Simulation summary

| crystal | space group | case | theory | electron affinity [eV] |
|---|---|---|---|---|
| K4H3F | I4/mmm, No. 139 | (100) facet, 8.2 Å thick layer | HSE | 0.64 |